First-principles data

* wz-BP (thickness t = 10 µm, doping N = 1 × 10¹⁶ cm⁻³): VASP (mBJ) (remark: an upper limit) log10 of the tunneling current at the breakdown voltage -20 A/cm²
* 1.05 µm of Al3InP4, doped to 1e15 cm⁻³: VASP (mBJ) (remark: an upper limit) log10 of the tunneling current at the breakdown voltage -20 A/cm²
* 3C-SiC voltage-blocking layer 20 µm thick with a dopant concentration of 4·10¹⁵ cm⁻³: VASP (PBE) (remark: an upper limit) log10 of the tunneling current at the breakdown voltage -20 A/cm²
* 1.55 µm, 1×10¹⁵ cm⁻³ doped AlGaAs2 layer: band-to-band tunnelling in the simulated diode, from HSE06-matched PBE bands (remark: an upper limit) log10 of the tunneling current at the breakdown voltage -20 A/cm²
* cubic (3C) carbon 10 microns thick at a doping level of 2 x 10^16 cm^-3: Quantum ESPRESSO (PBE) (remark: an upper limit) log10 of the tunneling current at the breakdown voltage -20 A/cm²
* 1.15 µm, 1×10¹⁵ cm⁻³ doped AlAs layer: VASP (PBE) (remark: an upper limit) log10 of the tunneling current at the breakdown voltage -20 A/cm²
* 1 µm, 1×10¹⁵ cm⁻³ doped AlSb layer: VASP (PBE) (remark: an upper limit) log10 of the tunneling current at the breakdown voltage -20 A/cm²
* 1 µm, 1×10¹⁵ cm⁻³ doped Ga4AsP3 layer: VASP (mBJ) (remark: an upper limit) log10 of the tunneling current at the breakdown voltage -20 A/cm²
* 1.15 µm, 1×10¹⁵ cm⁻³ doped GeSi layer: VASP (PBE) (remark: an upper limit) log10 of the tunneling current at the breakdown voltage -20 A/cm²
* 20 µm of 3C-BN, doped to 4e15 cm⁻³: VASP (mBJ) (remark: an upper limit) log10 of the tunneling current at the breakdown voltage -20 A/cm²